Calculated properties

* AlBN2 in P3m1, under biaxial strain of -3.6% in the (0001) plane, other dimensions fixed: MACE-MPA-0 (machine-learned potential) strain energy Es 39.26 meV per atom, mean in-plane normal stress in the tension-positive convention -22.65 GPa
* ordered Sc0.75In0.25N in Pm-3m: r²SCAN calculated band gap Eg 0.81 eV
* h-BN in P63/mmc, +2.4% uniaxial strain along [11-20], other dimensions held: non-SCC DFTB+LJ (tight binding) calculated band gap Eg 3.37 eV [experimental value: unstrained BN (hexagonal, P63/mmc): band gap 5.9 eV]
* SnMg3 in Pm-3m: PBE elastic modulus C44 21.49 GPa, ħω_p (directional average) 7.079 eV, direction-averaged resistivity scaling figure of merit (ρ0λ) 10.90 10⁻¹⁶ Ω m², Poisson's ratio νH in the Hill approximation 0.272, polycrystalline longitudinal elastic wave velocity vl 4.579 km s⁻¹, polycrystalline transverse sound velocity 2.564 km s⁻¹
* WSe3 in Pbca: r2SCAN+rVV10 (remark: doubtful: it relaxed to a cell whose proportions differ from the given one's by over 8%) directionally averaged hole effective mass (harmonic mean) 0.581 m_0
* AlScY2O6 in R-3: PBEsol E_f -3.51 eV atom⁻¹
* TiSi3O8 in R-3m, R3m order with 12% unlike pairs: SevenNet-0+D3(BJ) (machine-learned potential) ΔE relative to the R3m ordered structure (50% unlike pairs) 22.62 meV per atom
* HfVCSi in R3m, at 20 GPa: LAK DOS within ~0.2 eV of EF 0.432 states/eV per atom, average vF 4.111 10⁵ m/s, spin polarization around the Fermi energy 6.76 %, maximum spin magnetic moment on a single atom 0.596 μ_B